Simulation summary

Task: estimate the LDA result for beta-niobium subnitride.
Answer: near-Fermi-level density of states (DOS, window half-width ≈ 0.4 eV) 0.445 states/eV per atom

Q: What does r2SCAN+D3(BJ) give for Cu$_{2}$Si$_{2}$S$_{3}$O$_{3}$ (Pmm2, No. 25)?
A: The near-Fermi-level density of states (DOS, window half-width ≈ 0.4 eV) is 0.236 states/eV per atom, the degree of spin polarisation around E$_{F}$ is -41.67 % and the maximum spin magnetic moment on a single atom is 0.269 Bohr magnetons.